LuCl2 (P42/mnm)
functional: DFT (r2SCAN)
volume per atom: 25.5 Å³/atom

Co2BaS3 (Cmcm)
functional: DFT (r2SCAN)
magnetic moment per atom: 0.00 Bohr magnetons per atom

CuHf2Mg2P4 (P-6m2)
functional: DFT (r2SCAN)
magnetic moment per atom: 0.00 Bohr magnetons per atom

MnCa2Ge2 (Cmcm)
functional: DFT (PBE)
volume per atom: 22.6 Å³/atom